Y$_{6}$NiIn$_{2}$ intermetallic [P$\bar{6}$2m], (0001)-oriented surface, top layer Y$_{3}$Ni, then Y$_{3}$In$_{2}$ by r²SCAN → work function φ 2.8 eV